First-principles data

| compound | space group | case | functional | cell volume per atom [A^3/atom] |
|---|---|---|---|---|
| MgCuInTe<sub>3</sub> | Cm | - | r²SCAN | 31.5 |
| VGeAs | I4mm | - | optB88-vdW | 15.6 |
| In<sub>5</sub>GaP<sub>5</sub>As | Pmm2 | - | GFN1-xTB (tight binding) | 25.9 |
| Li<sub>2</sub>InGaSe<sub>4</sub> | I-4 | at 1.5 GPa | GGA-PBEsol | 23.5 |
| triclinic BeAg2GeTe3Se | P1, triclinic | +3% biaxial strain in the (001) plane | HSE | 27.7 |
| Cd<sub>2</sub>Hg<sub>2</sub>ZnSe<sub>5</sub> | R3m | - | Stillinger-Weber (force field) | 26.8 |
| Lu<sub>2</sub>RuAgC | P4/mmm | - | SevenNet-0 (machine-learned potential) | 18.3 |
| Y<sub>2</sub>Sc<sub>2</sub>GaN<sub>5</sub> | Immm | - | GGA-PBEsol | 12.3 |
| InGa<sub>4</sub>P<sub>2</sub>As<sub>3</sub> | R3m | -1.2% biaxial strain in the (0001) plane | GGA-PBEsol | 22.3 |
| Ca<sub>2</sub>ZnO<sub>3</sub> | Pnma | - | r²SCAN | 12.5 |
| B<sub>3</sub>As<sub>2</sub>Sb | I-4m2 | +2% biaxial strain in the (001) plane | WC | 15.4 |
| GaSeS | Pmna | - | PET-MAD-S 1.6 (machine-learned potential) | 24.1 |
| MgLa<sub>2</sub>SiO<sub>6</sub> | I4/m | - | HSE | 11.0 |
| ZrNi<sub>2</sub>Zn<sub>3</sub> | P6/mmm | - | r2SCAN+rVV10 | 13.8 |
| Ba<sub>3</sub>In<sub>4</sub>O<sub>9</sub> | R-3 | - | LDA | 15.0 |
| TiW<sub>3</sub> | Fm-3m | - | r²SCAN | 15.8 |
| LaYCoNiSe6 | R3 | - | LDA | 19.5 |
| hexagonal Sb2Te | P-3m1 | +3% biaxial strain in the (0001) plane | BEEF-vdW | 34.9 |
| C<sub>2</sub>BrNO | P-1 | at 4.5 GPa | SevenNet-l3i5+D3(BJ) (machine-learned potential) | 15.0 |
| Sn<sub>4</sub>S<sub>3</sub>Se | C2/m | - | PET-OMat-S (machine-learned potential) | 25.7 |
| 3R-NbS2 | R3m | - | r2SCAN+D3(BJ)-ATM | 19.7 |
| BaSrMg<sub>2</sub>Zn<sub>4</sub>Ge<sub>4</sub> | C2/m | - | r²SCAN | 21.4 |
| Ga<sub>2</sub>Al<sub>2</sub>As<sub>2</sub>PSb | P2 | - | GGA-PBEsol | 23.5 |
| CsNaLiTaS<sub>4</sub> | I-4 | at 4 GPa | r²SCAN | 24.6 |